At the rev-vdW-DF2 level, CH2CHCCH2 adsorbed on Rh(211) with an O precoverage of 5.6 nm⁻² (1.07 nm² of surface per periodic cell) (remark: the layer rearranges into a higher form than its reference, and a lower one may exist; the search may have missed a lower arrangement of the layer) shows a net charge of the adsorbed species by Bader analysis of -0.20 e, a ΔΦ_ads of -0.42 eV and a harmonic ν_max of the adsorbate of 3044 cm^-1.
At the rev-vdW-DF2 level, ZnCl2 adsorbed on Ru(0001) precovered with 15.7 Zn per nm² (1.02 nm² cell) shows a net charge of the adsorbed species by Bader analysis of -0.51 e, a ΔΦ_ads of 1.05 eV and a harmonic ν_max of the adsorbate of 379 cm^-1.
At the rev-vdW-DF2 level, Si2H6 on Mo(321) with 3.0 preadsorbed (CH3)3CN per nm² (1.67 nm² of surface per periodic cell) (remark: an adsorbed state may be short-lived; only a state on top of the layer, and a chemisorbed one may have been missed; it may split as it lands; the layer has a lower arrangement that the search missed) shows a net charge of the adsorbed species by Bader analysis of 0.00 e, a ΔΦ_ads of 0.05 eV and a harmonic ν_max of the adsorbate of 2161 cm^-1.
At the rev-vdW-DF2 level, H2O adsorbed on Ir(211) precovered with 1.8 CH2CHCH2 per nm² (1.09 nm² cell) shows a net charge of the adsorbed species by Bader analysis of 0.07 e, a ΔΦ_ads of -0.04 eV and a harmonic ν_max of the adsorbate of 3517 cm^-1.